Calculated properties

transition-state theory on HSE06-D3(BJ)//r2SCAN+rVV10 predicts that the reaction AsH3(g) + H* → AsH2* + H2(g) (exchange with a surface group; the two bonds swap partners) at a surface Si atom on H-covered Si(001)-2×1 (2.36 nm² cell) (remark: not checked against measurements) has a log10 of the rate coefficient in s⁻¹ for crossing the barrier out of the adsorbed state at 800 °C of 2.7.
transition-state theory on ωB97M-V//r2SCAN+rVV10 gives the reaction O-WF5* + SiH4 → O-WHF4* + SiH3F (ligand swap with a co-reactant; following O-H* + WF6 → O-WF5* + HF; the grafted W is bonded to one O of the surface) on α-cristobalite SiO2(101) with 4.9 single silanols per nm² (1.63 nm² cell) (remark: not checked against measurements) a log10 of the rate coefficient in s⁻¹ for crossing the barrier out of the adsorbed state at 300 °C of 0.7 and a log10 of the rate coefficient in s⁻¹ for crossing the barrier out of the adsorbed state at 400 °C of 2.2.
transition-state theory on HSE06-D3(BJ)//r2SCAN+rVV10 with a ωB97M-V cluster correction predicts that the etch step (*Ge)GeCl3 → *GeCl + GeCl2(g) (GeCl2 leaving; once the site has reacted with 2 Cl2) on Si0.5Ge0.5(100)-(2×1), with one Cl on each dimer atom (at a site where one Ge atom starts bonded to Cl at 2.17, Cl at 2.17, Cl at 2.18, Ge at 2.57 Å, 1.22 nm² cell) (remark: r2SCAN+rVV10 missed its lab check on barriers; a lower path may exist; includes the strain of a crowded layer; one random arrangement of the alloy) has a log10 of the rate constant for crossing the barrier (in s⁻¹) at 25 °C of 3.6, a log10 of the rate constant for crossing the barrier (in s⁻¹) at 250 °C of 7.8 and a log10 of the rate constant for crossing the barrier (in s⁻¹) at 600 °C of 10.0.